Calculated properties

scandium dichloride (#164) | PBEsol | magnetic moment per atom 0.00 μB per atom
NaDyTi2O6 (#146) | PBEsol (remark: 4f moments left out) | magnetic moment per atom 0.00 μB per atom
Ba2CaNiPd (C2/m) | r²SCAN | magnetic moment per atom 0.02 μB per atom
NaNiH2 (#123) | r²SCAN | magnetic moment per atom 0.00 μB per atom
Rb2O2H(OH)·H2O (#6) | r2SCAN+rVV10 | magnetic moment per atom 0.00 μB per atom
LaCoGe2 (#166) | r²SCAN (remark: the magnetic order is undecided) | magnetic moment per atom 0.12 μB per atom
Sr3Pt (#63) | r²SCAN | magnetic moment per atom 0.00 μB per atom
YTh2O (#164) | r²SCAN | magnetic moment per atom 0.06 μB per atom
CaCu2Te2 (#164) | r²SCAN | magnetic moment per atom 0.00 μB per atom
ordered Mg0.5Cd0.5SnO3 (#38) | HSE06 | magnetic moment per atom 0.00 μB per atom
BaPb2Sb (#123) | r2SCAN+rVV10 | magnetic moment per atom 0.00 μB per atom
Ca2Pd2H (#123) | r²SCAN | magnetic moment per atom 0.00 μB per atom
Na4Nb4Mo5O27 (C2) | r²SCAN | magnetic moment per atom 0.00 μB per atom
HgCdSiTe4 (#82) | r2SCAN+rVV10 | magnetic moment per atom 0.00 μB per atom
BaPt (#194) | r2SCAN+rVV10 | magnetic moment per atom 0.00 μB per atom
LiDyTi2O6 (#31) | r²SCAN (remark: 4f moments left out) | magnetic moment per atom 0.00 μB per atom
Ba2GaGeN (#11) | HSE06 | magnetic moment per atom 0.00 μB per atom
Cs2Mg4In2P3 (I4/mmm) | LDA | magnetic moment per atom 0.00 μB per atom
Au3InBi2 (#156) | r²SCAN | magnetic moment per atom 0.00 μB per atom
ScGa (#63) | PBEsol | magnetic moment per atom 0.00 μB per atom
Ti2TaAu (#123) | r²SCAN | magnetic moment per atom 0.00 μB per atom
Ba2UN2S2 (#139) | r²SCAN | magnetic moment per atom 0.00 μB per atom
RbAuBr4 (P21/c) | r2SCAN+rVV10 | magnetic moment per atom 0.00 μB per atom
Nb3V4Pd (#229) | LDA | magnetic moment per atom 0.00 μB per atom